We ran RPBE//rev-vdW-DF2 on HCOOH* → COOH* + H* on Rh(111) with 2.5 Me-amd per nm² (1.57 nm² cell, Me-amd: N,N'-dimethylacetamidinate) (remark: the barrier may be too high, as the path starts above the reactants' lowest state; the clean surface's value is doubtful; the clean surface's cell may differ in width) and found that its ΔE_TS relative to the clean surface (gas-phase reference for both) is 0.18 eV.